First-principles data

Within CHGNet 0.3.0 (machine-learned potential), Sr2Bi2O7 (Imma) (-1.6% uniaxial strain along [001]) is found to have an average volume per atom of 16 Å3/atom.